Calculations on WOsB₄ (Pmmn, No. 59) with DFT (r2SCAN) yield a volume of 9.2 Å³ per atom.

Calculations on Hf11Nb5N16 (I4mm) with DFT (PBEsol) yield a volume of 11.1 Å³ per atom.

Calculations on LiZn3In5Te2Se9 (C2) with hybrid DFT (HSE06) yield a calculated band gap of 1.71 eV.

Calculations on MnAl₂Si (P4/nmm, No. 129) with DFT (r2SCAN) yield a formation energy of -0.06 eV per atom.

With DFT (r2SCAN), we obtain for RhAuGa3 (P3m1) a formation energy of -0.42 eV per atom.

With hybrid DFT (HSE06), we obtain for PbNd₆O₄(PO₄)₄ (P-1, No. 2) (remark: without LO-TO splitting) a highest zone-center phonon of 1122 cm⁻¹.

With r2SCAN+rVV10, we obtain for SO₂ (Aea2, No. 41) a magnetic moment of 0.00 μB per atom.

With DFT (r2SCAN), we obtain for Li4Ba6Sr6Ag2Sc6Hf3O24Te6 (F222) a volume of 17.5 Å³ per atom.

Calculations on the (0001) surface of Sc2Re3Al (P63/mmc) with DFT (r2SCAN) yield a surface energy of 2.09 J/m².

With r2SCAN+rVV10, we obtain for TiPd₇I (P-1, No. 2) a calculated band gap of 0.00 eV.

With DFT (r2SCAN), we obtain for RbKU₂O₆ (Fm-3m, No. 225) a formation energy of -3.19 eV per atom.

With DFT (PBEsol), we obtain for a TiVB₃(111) slab (Cmcm, No. 63) a work function of 4.47 eV.